## low-density a-InGaZnO<sub>4</sub> (ρ = 5.24 g/cm³), O atom (bonded to 1 In, 2 Ga and 1 Zn; 3.06 Å from the defect) at an O vacancy holding one H (charge -1; as H on metal; the missing O was bonded to 1 Ga and 2 Zn; nearest metals Zn at 1.3 Å, Zn at 1.6 Å, Ga at 1.7 Å, In at 3.1 Å and Zn at 3.5 Å)
r²SCAN results
remark: such values missed their lab check; a learned potential made the glass; metals trap two of the electrons, and in HSE06 such forms are almost never as stable as charge +1
quadrupole coupling C_Q of ¹⁷O: 2.85 MHz
field-gradient asymmetry η: 0.07